Calculated properties

| Crystal | Symmetry | Functional | Remark | Result |
|---|---|---|---|---|
| KCe2Cl4F3 | Cmmm | r2SCAN+U shifted to the HSE06 gap | - | static refractive index n(0) 1.56; high-frequency dielectric constant ε∞ 2.45; RI at 589 nm 1.58; optical birefringence (λ → ∞) 0.098; birefringence at 589 nm 0.104; Abbe coefficient 63 |
| Ra3Tc2O7 | I4/mmm, No. 139 | r2SCAN meta-GGA | - | V/N 15 Å^3/atom |
| BaMnF5 | P212121 | r2SCAN+U | - | me*[001] 32 m₀; effective electron mass in the b direction 38 m₀ |
| Y2RuAu | P4/mmm, No. 123 | r2SCAN meta-GGA | - | C_abs/V of a small sphere in water (400–700 nm) 22 μm²/μm³; C_abs/V of a small sphere in water (700–1350 nm) 5.5 μm²/μm³ |
| Ba2Ti3S8 | C2/m, No. 12 | r2SCAN+rVV10 | - | E(VB) − E(VB−1) 0.03 eV |
| Cs2LiMoBr6 | Fm-3m, No. 225 | r2SCAN+U+rVV10 | - | magnetic transition temperature (MFA) 6.5 K; Curie-Weiss temperature θCW -19 K; magnon bandwidth 2.2 meV; maximum magnon velocity 1.8 km/s |
| V2Mo3 | R-3m, No. 166 | r2SCAN meta-GGA | metallic, and in good metals electrons carry most of the heat | electronic contribution to the thermal conductivity at 300 K (Wiedemann–Franz law) 99 W/(m K); Pugh's ratio B/G 2.67; longitudinal wave speed cL 6.41 km/s; shear-wave speed cs 3.21 km/s; mean acoustic wave velocity 3.60 km/s; Debye temperature (ΘD) 438 K; theoretical minimum κL 1.2 W/(m K) |
| La2ScCu3Ge4 | P-4m2, No. 115 | r2SCAN meta-GGA | - | calculated Eg 0.0 eV |